With r²SCAN+rVV10, we obtain for AuIrTe2 (R-3m) an electric field gradient Vzz at Au of -44.5 ×10²¹ V/m², an EFG asymmetry parameter η at the Au site of 0.00, a magnitude of the Au quadrupole coupling constant of 588 MHz, a highest Au NQR frequency of 294 MHz, an electric field gradient Vzz at Ir of 16.3 ×10²¹ V/m² and an EFG asymmetry parameter η at the Ir site of 0.00.

With r²SCAN+U+rVV10, we obtain for Cu2AuF8 (P-1) an unsigned on-site spin magnetic moment (Cu, w/ SOC) of 1.00 μB and a total spin magnetization with SOC of 2.98 μB per formula unit.

With HSE06 with a spin-orbit shift, we obtain for the In2Se3-oct/Bi2Te2S vdW heterojunction a theoretical band gap of Bi2Te2S of 0.576 eV and a theoretical band gap of In2Se3-oct of 1.504 eV.

Calculations on dipotassium rhodizonate (KC3O3) with r²SCAN shifted to the HSE06 gap yield an optical absorption coefficient for vertical transitions at a wavelength of 589 nm of 63 per μm and a limiting efficiency of a 0.5-micrometre-thick solar cell based on the direct absorption spectrum of 19.6 %.

Calculations on SrIr2Al9 (P6/mmm) with r2SCAN yield a magnitude of the Ir quadrupole coupling constant of 155 MHz and a highest Ir NQR frequency of 77.3 MHz.

With r²SCAN+rVV10, we obtain for the Mössbauer signal from 193Ir nuclei in Th2IrI2 (C2/m) a quadrupole splitting ΔEQ of Ir of 3.45 mm/s, an electric field gradient Vzz at Ir of 19.6 ×10²¹ V/m² and an EFG asymmetry parameter η at the Ir site of 0.95.

Calculations on SrSbO2F (P2_1/m) with r2SCAN yield a root-mean-square displacement of strontium atoms along a at 298 K of 0.099 Å, an rms displacement u_rms of Sr along [010] at T = 298 K of 0.084 Å, an rms thermal displacement of Sr atoms parallel to c at 298 K of 0.112 Å, a root-mean-square displacement of antimony atoms along a at 298 K of 0.144 Å, an rms displacement u_rms of Sb along [010] at T = 298 K of 0.092 Å and an rms thermal displacement of Sb atoms parallel to c at 298 K of 0.100 Å.

With r2SCAN, we obtain for Ce2CuS4 (P2_1/m) an average QTAIM charge of Ce of 1.89 e, an average QTAIM charge of Cu of 0.49 e and an average QTAIM charge of S of -1.07 e.

With r²SCAN with spin–orbit coupling, we obtain for GdOI (P4/nmm) a m_orb(Gd) for M ∥ c of 0.019 μB and an orbital moment per Gd atom (M ∥ a) of 0.016 μB.

With r2SCAN, we obtain for Ca5Al2N4 (Cmce) a cell volume per atom of 17.7 Å³ per atom.

Calculations on Cs2IrCl6 (Fm-3m) with r²SCAN+rVV10 yield an average QTAIM charge of Cs of 0.87 e, an average QTAIM charge of Ir of 1.25 e and an average QTAIM charge of Cl of -0.50 e.

Calculations on hole-type charge carriers in LaInO3 (P6_3/mmc) with r²SCAN with spin–orbit coupling yield a maximum power factor per unit relaxation time (PF/τ) at 600 K of 47 ×10¹⁰ W/(m K² s) and a maximum power factor per unit relaxation time (PF/τ) at 900 K of 49 ×10¹⁰ W/(m K² s).